Relaxed structures from a DFT study of Mo at the Σ11 (113)[1-10] symmetric tilt grain boundary in fcc Rh

They can include metastable forms and reference structures, such as a clean host or a free molecule. Learned potentials proposed many of the starting structures, and made any amorphous part.

A bicrystal and its third vector (MoRh167), relaxed in r2SCAN:
168
Lattice="9.4061 4.4566 0.0001 0 8.9132 0.0002 0 0.0006 27.7522" pbc="T T T"
Rh 1.342 3.238 -0.001
Rh 4.029 3.24 0
Rh 6.718 3.241 0.001
Rh 0 7.696 0
Rh 2.684 7.696 0.001
Rh 5.373 7.697 0.001
Rh 8.061 7.696 0
Rh 1.342 5.671 1.267
Rh 4.028 5.669 1.267
Rh 6.716 5.671 1.267
Rh 9.405 5.67 1.267
Rh 2.685 10.126 1.267
Rh 5.374 10.128 1.267
Rh 8.063 10.126 1.267
Rh 2.686 3.653 2.324
Rh 5.373 3.654 2.324
Rh 1.342 8.108 2.328
Rh 4.031 8.107 2.324
Rh 6.717 8.111 2.325
Rh 9.405 8.109 2.324
Rh 8.059 12.564 2.324
Rh 1.342 1.632 3.505
Rh 2.686 6.087 3.508
Rh 5.378 6.088 3.509
Rh 8.061 6.087 3.505
Rh 4.029 10.543 3.505
Rh 6.712 10.545 3.509
Rh 9.404 10.543 3.508
Rh 1.342 4.054 4.645
Rh 4.028 4.054 4.644
Rh 6.718 4.054 4.643
Rh 0 8.511 4.646
Rh 2.685 8.511 4.646
Rh 5.372 8.51 4.643
Rh 8.062 8.51 4.645
Rh 0 2.031 5.79
Rh 2.684 2.031 5.79
Rh 1.342 6.485 5.791
Rh 4.028 6.487 5.79
Rh 6.716 6.485 5.785
Rh 5.374 10.941 5.785
Rh 8.062 10.943 5.79
Rh 2.687 4.461 6.939
Rh 5.374 4.463 6.934
Rh 8.062 4.462 6.935
Rh 1.342 8.921 6.942
Rh 4.028 8.918 6.935
Rh 6.716 8.919 6.934
Rh 9.403 8.917 6.939
Rh 1.342 2.444 8.09
Rh 4.045 2.434 8.061
Rh 2.687 6.893 8.084
Rh 5.374 6.891 8.083
Rh 8.045 6.891 8.061
Rh 6.716 11.347 8.083
Rh 9.402 11.35 8.084
Rh 0.001 0.419 9.23
Rh 1.342 4.87 9.226
Rh 4.025 4.869 9.232
Rh 6.714 4.874 9.229
Rh 2.682 9.332 9.23
Rh 5.376 9.33 9.229
Rh 8.064 9.325 9.232
Rh 0.013 2.837 10.39
Rh 2.67 2.837 10.39
Rh 5.366 2.842 10.366
Rh 1.342 7.27 10.358
Rh 4.033 7.315 10.354
Rh 6.723 7.299 10.366
Rh 8.056 11.772 10.354
Rh 8.059 5.272 11.545
Rh 4.03 9.728 11.545
Rh 1.342 0.833 11.576
Rh 0.006 5.256 11.569
Rh 2.677 5.256 11.569
Rh 5.369 5.275 11.551
Rh 6.72 9.731 11.551
Rh 4.018 3.243 12.613
Mo 1.341 3.255 12.615
Rh 6.738 3.253 12.607
Rh 0.003 7.708 12.603
Rh 2.68 7.708 12.603
Rh 5.351 7.71 12.607
Rh 8.072 7.7 12.613
Rh 1.342 5.685 13.87
Rh 4.031 5.682 13.881
Rh 6.71 5.689 13.876
Rh 9.38 5.686 13.867
Rh 2.71 10.142 13.867
Rh 5.38 10.145 13.876
Rh 8.058 10.139 13.881
Rh 1.342 3.281 15.105
Rh 4.029 3.26 15.15
Rh 6.723 3.257 15.145
Rh 5.367 7.714 15.146
Rh 0.001 7.714 15.151
Rh 2.683 7.714 15.151
Rh 8.061 7.716 15.15
Rh 1.342 0.826 16.196
Rh 2.685 5.27 16.208
Rh 5.374 5.276 16.204
Rh 8.065 5.278 16.206
Rh 4.024 9.735 16.206
Rh 6.716 9.732 16.204
Rh 9.404 9.727 16.208
Rh 2.688 2.834 17.399
Rh 5.375 2.839 17.382
Rh 1.342 7.295 17.388
Rh 4.027 7.296 17.387
Rh 6.715 7.296 17.383
Rh 9.402 7.291 17.399
Rh 8.063 11.752 17.387
Rh 1.342 4.87 18.526
Rh 4.03 4.872 18.523
Rh 6.716 4.872 18.526
Rh 9.405 4.871 18.522
Rh 2.685 9.328 18.522
Rh 5.374 9.329 18.525
Rh 8.06 9.329 18.523
Rh 1.342 2.439 19.671
Rh 4.032 2.44 19.671
Rh 2.686 6.896 19.671
Rh 5.372 6.897 19.67
Rh 8.058 6.897 19.671
Rh 6.718 11.353 19.67
Rh 9.403 11.352 19.671
Rh 2.687 4.463 20.817
Rh 5.374 4.465 20.816
Rh 8.061 4.463 20.816
Rh 1.342 8.92 20.815
Rh 4.029 8.92 20.816
Rh 6.716 8.921 20.816
Rh 9.403 8.92 20.817
Rh -0.001 2.031 21.962
Rh 2.685 2.031 21.963
Rh 1.342 6.488 21.961
Rh 4.03 6.489 21.963
Rh 6.719 6.489 21.958
Rh 5.371 10.946 21.958
Rh 8.06 10.945 21.963
Rh 1.342 4.057 23.107
Rh 4.029 4.056 23.107
Rh 6.717 4.056 23.106
Rh 2.686 8.513 23.107
Rh 5.373 8.513 23.106
Rh 8.061 8.513 23.107
Rh 9.405 12.969 23.107
Rh 1.342 1.633 24.245
Rh 2.686 6.089 24.245
Rh 5.374 6.089 24.245
Rh 8.059 6.089 24.245
Rh 4.031 10.546 24.245
Rh 6.716 10.545 24.245
Rh 9.405 10.546 24.245
Rh 2.686 3.654 25.427
Rh 5.374 3.654 25.426
Rh 1.342 8.111 25.425
Rh 4.03 8.11 25.426
Rh 6.717 8.111 25.426
Rh 9.404 8.111 25.427
Rh 8.06 12.567 25.426
Rh 1.342 5.672 26.484
Rh 4.03 5.673 26.484
Rh 6.717 5.672 26.485
Rh 9.404 5.672 26.484
Rh 2.687 10.129 26.484
Rh 5.374 10.129 26.485
Rh 8.06 10.129 26.484

A bicrystal and its third vector (MoRh71), relaxed in r2SCAN:
72
Lattice="4.0312 4.4566 -0.0004 -4.0312 4.4566 -0.0004 0 -0.0026 27.7675" pbc="T T T"
Rh -1.344 3.237 0.002
Rh 1.344 3.238 0.001
Rh 0 7.694 0.001
Rh 0.002 1.21 1.266
Rh -1.344 5.667 1.265
Rh 1.344 5.667 1.268
Rh 0 3.648 2.327
Rh 2.689 3.648 2.326
Rh -2.687 3.652 2.328
Rh -1.347 1.627 3.509
Rh 1.345 1.628 3.507
Rh 0.005 6.083 3.508
Rh 1.345 4.047 4.645
Rh -1.343 4.05 4.647
Rh 0.001 8.507 4.647
Rh 0.003 2.026 5.792
Rh -1.345 6.482 5.792
Rh 1.345 6.48 5.783
Rh -2.687 4.464 6.942
Rh -0.003 4.454 6.94
Rh 2.692 4.454 6.94
Rh -1.36 2.425 8.069
Rh 1.344 2.439 8.091
Rh 0.018 6.882 8.068
Rh 0.007 0.412 9.241
Rh -1.349 4.869 9.24
Rh 1.344 4.879 9.226
Rh 0.026 2.855 10.378
Rh -1.368 7.312 10.377
Rh 1.344 7.275 10.368
Rh -2.687 5.281 11.578
Rh 0.011 5.257 11.569
Rh 2.677 5.257 11.569
Rh -1.311 3.237 12.624
Mo 1.344 3.245 12.616
Rh -0.032 7.693 12.623
Rh -0.018 1.212 13.879
Rh -1.326 5.669 13.879
Rh 1.343 5.681 13.881
Rh 1.343 3.271 15.115
Rh -1.339 3.248 15.167
Rh -0.006 7.704 15.167
Rh -2.688 5.273 16.207
Rh -0.003 5.266 16.223
Rh 2.689 5.265 16.223
Rh -0.001 2.824 17.412
Rh -1.345 7.281 17.411
Rh 1.343 7.284 17.395
Rh 0.002 0.405 18.536
Rh -1.347 4.861 18.535
Rh 1.343 4.86 18.542
Rh -1.345 2.429 19.686
Rh 1.343 2.429 19.686
Rh 0 6.886 19.686
Rh -2.688 4.455 20.831
Rh -0.002 4.453 20.831
Rh 2.688 4.453 20.831
Rh -0.001 2.021 21.979
Rh -1.344 6.478 21.979
Rh 1.343 6.481 21.971
Rh -1.344 4.047 23.123
Rh 1.343 4.047 23.12
Rh -0.001 8.503 23.122
Rh -1.346 1.623 24.262
Rh 1.343 1.624 24.261
Rh 0.002 6.08 24.262
Rh -2.688 3.647 25.442
Rh -0.001 3.646 25.442
Rh 2.687 3.646 25.441
Rh -0.001 1.208 26.502
Rh -1.344 5.664 26.501
Rh 1.343 5.664 26.502

A bicrystal and its third vector (MoRh23), relaxed in r2SCAN:
24
Lattice="2.6874 0 0.0001 1.3437 4.4566 -0.0021 0.0008 -0.0136 27.7948" pbc="T T T"
Rh 1.342 3.236 0.002
Rh 2.685 1.208 1.264
Rh 2.685 3.65 2.324
Rh 1.342 1.629 3.51
Rh 1.342 4.049 4.639
Rh 2.685 2.024 5.783
Rh 1.342 -0.001 6.941
Rh 1.342 2.427 8.061
Rh 2.686 0.422 9.236
Rh 2.686 2.851 10.389
Rh 1.342 0.819 11.579
Mo 1.342 3.241 12.661
Rh 2.686 1.206 13.896
Rh 1.343 3.263 15.154
Rh 1.343 0.806 16.246
Rh 2.687 2.802 17.443
Rh 2.687 0.387 18.561
Rh 1.343 2.412 19.716
Rh 2.687 4.435 20.858
Rh 2.687 2.006 22
Rh 1.343 4.031 23.149
Rh 1.343 1.606 24.288
Rh 2.687 3.628 25.466
Rh 2.687 1.19 26.526
